Computed values

[DFT-r2SCAN] Ba2MgO6U (Fm-3m): electronic dielectric permittivity ε_el (r2SCAN meta-GGA) = 4.07
[DFT-r2SCAN] Bi2IO4Tm (P4/mmm) (remark: 4f moments left out): magnetic moment per atom = 0.00 μ_B/atom
[DFT-r2SCAN] LaPdSn (P63/mmc), (10-13)-oriented surface: specific surface energy = 0.85 J m-2
[DFT-r2SCAN] Zr2Ge (I4/mcm), (312) surface: WF = 3.77 eV
[r2SCAN+rVV10] Cd8SeTe7 (F-43m), (331)-oriented surface: specific surface energy = 0.47 J m-2
[DFT-r2SCAN] MoNSc (P4/nmm): atomic volume = 13.1 A^3/atom
[DFT-r2SCAN] Al35SnAs36 (P-3m1): shear modulus G = 42 GPa, E-modulus = 110 GPa
[DFT-r2SCAN] Fe4Mn (Fmmm), (113)-oriented surface: WF = 4.31 eV
[r2SCAN+rVV10] BiGdTe3 (R-3m): density = 7.04 g/cm3, energy above the lowest-energy combination of other phases = 45 meV per atom, E_coh per atom = 3.78 eV/atom
[DFT-r2SCAN] CsCuO2 (Cmcm): ΔE_f = -1.14 eV/atom
[r2SCAN+U] FeNi8O16Zn7 (R-3m): magnetic moment per atom = 0.00 μ_B/atom
[DFT-r2SCAN] AsCoHf2 (P21/m): ΔE_f = -0.76 eV/atom